DFT results

We ran DFT (r2SCAN) on an O atom (neighbours Zn at 1.99 Å (which has 4 O), Zn at 2.00 Å (4 O), In at 2.33 Å (6 O), In at 2.42 Å (6 O), In at 2.58 Å (6 O); 2.69 Å from the defect) at an O vacancy holding one H (charge -1; as H on metal; the missing O was bonded to 1 In and 3 Zn; nearest metals Zn at 2.0 Å, Zn at 2.2 Å, In at 2.2 Å, Zn at 2.4 Å and Zn at 3.2 Å) in amorphous In-Ga-Zn-O (In:Ga:Zn = 2:1:3) (remark: such values missed their lab check; a learned potential made the glass; it may ionize in a larger cell; metals trap two of the electrons, and in HSE06 such forms are almost never as stable as charge +1; the sign means little, as η is near 1) and found that its ¹⁷O quadrupole coupling C_Q (eQV_zz/h) is 1.93 MHz and its electric field gradient asymmetry parameter is 0.91.
We ran LAK on r²SCAN geometries on an O atom (bonded to 3 In at 2.07 to 2.25 Å) in amorphous In-Ga-Zn oxide (In:Ga:Zn = 4:1:1) (defect-free, quenched sample 6) (remark: such values missed their lab check; a learned potential made the glass; the sign means little, as η is near 1) and found that its ¹⁷O quadrupole coupling C_Q (eQV_zz/h) is 2.82 MHz.
When an O atom (bonded to 2 Ga and 2 Zn; to 2 Ga and 1 Zn without the defect; 3.98 Å from the defect) at an O vacancy holding two H (charge +2; as one H on metal and a hydroxyl; the missing O was bonded to 2 Ga and 1 Zn; nearest metals Ga at 1.8 Å, Ga at 1.9 Å, Zn at 2.6 Å, Zn at 3.2 Å and Ga at 3.4 Å) in amorphous In-Ga-Zn-O (In:Ga:Zn = 1:3:6) is calculated with HSE06 on r²SCAN geometries (remark: such values missed their lab check; a learned potential made the glass), the ¹⁷O quadrupole coupling C_Q (eQV_zz/h) is 4.29 MHz.
We ran HSE06 on r²SCAN geometries on an O atom (bonded to 3 In and 1 Zn; 2.96 Å from the defect) at an O vacancy with one H 4.6 Å away (charge +1; as H on metal; the missing O was bonded to 1 In and 3 Zn; the metals nearest to the vacant site are Zn at 1.9 Å, Zn at 2.3 Å, In at 2.6 Å, Zn at 2.9 Å and Ga at 3.2 Å) in amorphous InGaZnO4 (cooled at 270 K/ps) (remark: such values missed their lab check; a learned potential made the glass; includes a lasting rearrangement of the glass) and found that its ¹⁷O quadrupole coupling C_Q (eQV_zz/h) is -2.23 MHz.
We ran r²SCAN with semicore states on an O atom (bonded to 4 Zn at 1.93 to 2.03 Å) in amorphous indium-zinc oxide (1:5 In:Zn) (no defects, quench #6) (remark: such values missed their lab check; a learned potential made the glass) and found that its ¹⁷O quadrupole coupling C_Q (eQV_zz/h) is 3.15 MHz.
We ran HSE06 on r²SCAN geometries on an O atom (bonded to 4 Zn; 3.42 Å from the defect) at interstitial H (charge -1; as H on metal; nearest metals Zn at 1.7 Å, Zn at 1.8 Å, Zn at 2.8 Å, Zn at 3.3 Å and Zn at 3.4 Å) in amorphous gallium-zinc oxide (1:5 Ga:Zn) (remark: such values missed their lab check; a learned potential made the glass; usually not the lowest form at this charge) and found that its ¹⁷O quadrupole coupling C_Q (eQV_zz/h) is -2.86 MHz.
When an O atom (bonded to 4 In; 3.22 Å from the defect) at interstitial H (charge -1; as a hydroxyl; nearest metals Zn at 2.5 Å, Ga at 2.7 Å, In at 2.7 Å, Zn at 2.7 Å and In at 2.9 Å) in amorphous In-Ga-Zn oxide (In:Ga:Zn = 3:1:1) is calculated with HSE06 on r²SCAN geometries (remark: such values missed their lab check; a learned potential made the glass; it may ionize in a larger cell; metals trap two of the electrons, and in HSE06 such forms are almost never as stable as charge +1), the ¹⁷O quadrupole coupling C_Q (eQV_zz/h) is 2.19 MHz.
When an O atom (bonded to 1 In and 2 Ga; 2.43 Å from the defect) at an O vacancy holding two H (charge +2; as one H on metal and a hydroxyl; the missing O was bonded to 1 In and 2 Ga; nearest metals Ga at 1.9 Å, In at 2.2 Å, Ga at 2.5 Å, Ga at 2.8 Å and Ga at 3.6 Å) in amorphous indium-gallium oxide (1:2 In:Ga) is calculated with HSE06 on r²SCAN geometries (remark: such values missed their lab check; a learned potential made the glass), the ¹⁷O quadrupole coupling C_Q (eQV_zz/h) is -3.34 MHz.